{"formula": "RbCo2Se2", "sg": "I4/mmm", "xc": "HSE06", "net magnetic moment μ [μB per atom]": 0.99}
{"formula": "In7GaSe6S2", "sg": "Pm", "case": "neutral In vacancy (site 4 of 7), 32-atom cell, from the pure elements", "xc": "HSE06+D3(BJ)", "remark": "doubtful: it includes the strain energy of another functional's geometry", "E_f [eV]": 3.08}
{"formula": "Pd8Zn2Se", "sg": "P4/mmm", "case": "neutral antisite Pd on the Se sublattice, 44-atom supercell, referenced to the pure elements", "xc": "BEEF-vdW", "remark": "doubtful: it includes the strain energy of another functional's geometry", "E_f [eV]": 2.31}
{"formula": "WIr7", "sg": "Fm-3m", "case": "neutral Ir-site vacancy (next to 10 Ir and 2 W), supercell of 32 atoms, under iridium-rich conditions", "xc": "PBEsol", "remark": "doubtful", "E_f [eV]": 2.67}